Computed values

## red lead (110) with a neodymium oxytelluride (101) overlayer
r2SCAN+rVV10 with HSE06 band edges results
remark: 4f levels left out
valence-band offset (Nd2O2Te minus Pb3O4): 1.48 eV
conduction-band offset (Nd2O2Te minus Pb3O4): 1.91 eV